Simulation summary

1. crystalline Cr$_{3}$Au deposited on a-Al$_{2}$O$_{3}$: DFT-r2SCAN (remark: a learned potential made the glass; this method failed its lab check) metal gate effective work function 4.042 eV